- SiH2I* on Si-terminated CoSi2(111) precovered by PF3* at 1.8 nm⁻², slab area 1.12 × 10⁻¹⁴ cm² per cell: optB88-vdW//rev-vdW-DF2 (remark: the same calculation in rev-vdW-DF2 missed its lab check on clean surfaces) ΔE_f (vs. SiH4(g), HI(g), H2(g)) -1.76 eV, change in adsorption energy relative to the clean surface (positive = weaker binding) 0.01 eV
- gas-phase reaction (cod)Rh(acac) + SiHCl3 → (cod)Rh(SiCl3) + acacH, Hacac: acetylacetone (enol), acac: acetylacetonate, cod: 1,5-cyclooctadiene: PW6B95-D3(BJ)//ωB97X-D3(BJ) (remark: not checked against measurements) ΔH_TS (298 K, singlet, step 1 of 2, vs. separated reactants) 20.9 kJ/mol
- Cu(hfac)(vtms) adsorbed on Al-terminated θ-CuAl2(001) precovered with 5.5 C2H5 per nm², 1.83 nm² cell, hfac: hexafluoroacetylacetonate, vtms: vinyltrimethylsilane, SiC5H12: r2SCAN+rVV10//rev-vdW-DF2 (remark: the same calculation in rev-vdW-DF2 missed its lab check on clean surfaces; the surface itself rearranges; it may split as it lands; it binds differently on the clean surface) change in adsorption energy relative to the clean surface (positive = weaker binding) 2.65 eV
- h-BN, pair made of B on the N site and Be incorporated on the B sublattice, at the measured lattice, charge 0, spin 1/2, about Cs symmetry, nucleus: Be with 3 N at 1.59 to 1.92 Å, part of the defect, 2.15 Å from the atom with the most spin: r2SCAN on HSE06 geometries ⁹Be isotropic hyperfine interaction constant a -5.99 MHz, ⁹Be dipolar HFC constant A_dip (A∥ = A_iso + 2A_dip) -1.60 MHz, spin density integrated over the atom's Voronoi cell 0.084 electrons